Simulation summary

According to transition-state theory with Eckart tunneling on CCSD(T)//ωB97X-D3(BJ), the gas-phase reaction W(OH)Cl5 + H2O → W(OH)2Cl4 + HCl (remark: the same calculation in ωB97M-V missed its lab check on rates; its basis overbinds saddles with such heavy atoms, so the barrier is probably too low) has a log₁₀ of the rate coefficient in cm³ molecule⁻¹ s⁻¹ at 100 °C in the high-pressure limit of -23.5, a log₁₀ of the rate coefficient in cm³ molecule⁻¹ s⁻¹ at 200 °C in the high-pressure limit of -21.6, a log₁₀ of the rate coefficient in cm³ molecule⁻¹ s⁻¹ at 300 °C in the high-pressure limit of -20.2 and a log₁₀ of the rate coefficient in cm³ molecule⁻¹ s⁻¹ at 400 °C in the high-pressure limit of -19.3.